Computed values

thermal atomic layer deposition of Mo on Mo(110) using Mo((CH$_{3}$)$_{3}$CN)2(N(CH$_{3}$)$_{2}$)2 followed by Zn(C$_{2}$H$_{5}$)$_{2}$, doses: 10 Pa for 2 s then 100 Pa for 10 s, with 5 s purges by a mean-field microkinetic model on rev-vdW-DF2 (worse than guessing on published processes) (remark: this model missed its lab check; the model has no sink for the precursor's carbon, so any that stays limits growth; no growth of Mo, with solid C favoured; that may be false, as this functional puts deposition too far uphill; the outcome rests on a by-product's vapour pressure, which is very unsure) -> net Mo growth per cycle (100 °C) 0.00 atoms/nm²